First-principles data

With DFT-r2SCAN, we obtain for iron-site arsenic (AsFe) in L21 FeCo2Ge (1 in 8) an energy of substitution of 1.9 eV. With r2SCAN+D3(BJ), we obtain for the (10-10) surface of alpha-UO3 (P-3m1) (16.3 Å film) a γ_surf of 0.9 J/m2. With MACE-MPA-0 (machine-learned potential), we obtain for P substituting for O in Ca6Mg2O (Fm-3m) (1 in 4) an energy of substitution of 3.3 eV. With DFT-PBEsol, we obtain for ZrCoGe (zirconium cobalt germanide) (P4/nmm) a mean atomic volume of 15 Å3/atom. With DFT-r2SCAN, we obtain for a (10-10) slab of V3Mo3Sb2 (vanadium molybdenum antimonide) (R32) (4.1 Å film) a mean density of states in a window of roughly ±0.2 eV centred on EF of 0.758 states/eV per atom. With DFT-PBEsol, we obtain for MoPd2Si3 (Pmc21) a mean density of states in a window of roughly ±0.4 eV centred on EF of 0.271 states/eV per atom, a G_Hill of 93.44 GPa, a Hill Young's modulus EH of 241.7 GPa, a Poisson's ratio (Hill) of 0.293, a longitudinal sound velocity vl (polycrystalline) of 6.496 km s⁻¹ and a transverse acoustic velocity vT in polycrystalline form of 3.512 km s⁻¹. Calculations on mercury-site antimony (SbHg) in MgHgZnS3 (magnesium mercury zinc sulfide) (C2) (1 in 5) with DFT-HSE06 (remark: doubtful) yield a calculated largest gap near EF of 0.943 eV. Calculations on intermetallic Ru2CoCuAl2 (P4/mmm) with DFT-r2SCAN yield a mean atomic volume of 12 Å3/atom. With DFT-PBEsol, we obtain for intermetallic FePd2Ni6 (C2/m) a mean density of states in a window of roughly ±0.2 eV centred on EF of 1.125 states/eV per atom, a spin polarisation of the electronic states near the Fermi level of -70.14 % and a highest spin moment of any atom of 2.938 Bohr magnetons. With PET-MAD-S 1.6 (machine-learned potential), we obtain for the (010) AgCuGeSe3 surface (Cc) (12.1 Å film) a γ_surf of 0.3 J/m2. With DFT-HSE06, we obtain for the (110) surface of Ba8Au2P (C2/m) (15.9 Å film) a workfunction of 2.2 eV. Calculations on intermetallic FeCoPt2 (Pmmm) with EAM (force field) (remark: without LO-TO splitting) yield a highest optical phonon frequency at Γ of 240 cm^-1.